{"compound": "CsKSn2O3", "space_group": "C2", "method": "PBEsol", "cell volume per atom [Å³/atom]": 23.3}
{"compound": "CuAlSnS₄", "space_group": "I4̄, #82", "method": "LAK", "cell volume per atom [Å³/atom]": 22.6}
{"compound": "ZrNiCuAl", "space_group": "P3̄m1, #164", "method": "PET-OMat-S (machine-learned potential)", "VRH shear modulus G [GPa]": 61.90, "polycrystalline Young's modulus (Hill) [GPa]": 160.7, "C11 [GPa]": 220.8, "C12 [GPa]": 93.69, "C13 [GPa]": 85.69, "C33 [GPa]": 222.1}
{"compound": "Sc3Ga", "space_group": "Pm-3m", "method": "LDA", "C44 [GPa]": 50.56, "Poisson's ratio νH in the Hill approximation": 0.256, "aggregate compressional wave velocity VP [km s⁻¹]": 5.512, "transverse sound velocity vt of the polycrystalline aggregate [km s⁻¹]": 3.159, "ΘD (elastic) [K]": 389.7}
{"compound": "Ag₄TiS₄", "space_group": "I4̄2m, #121", "method": "B3LYP+SOC", "cell volume per atom [Å³/atom]": 24.1}
{"compound": "calcium peroxide", "space_group": "Immm, #71", "system": "under biaxial strain of -0.75% in the (100) plane", "method": "r2SCAN", "E(ε) − E(0) [meV atom⁻¹]": 0.955, "avg. in-plane stress (+ = tension) [GPa]": -1.276}
{"compound": "Ba3Sc4O9", "space_group": "R-3", "method": "r2SCAN", "lowest ω_opt(Γ) (< 0 if imaginary) [1/cm]": 60.90, "mean electronic dielectric constant ε∞": 4.325, "long-wavelength refractive index n∞ averaged over polarisation directions": 2.080, "optical anisotropy Δn (ne − no)": 0.055}
{"compound": "CsRbBr2", "space_group": "P-6m2", "method": "AFQMC", "cohesive energy [eV per atom]": 3.079}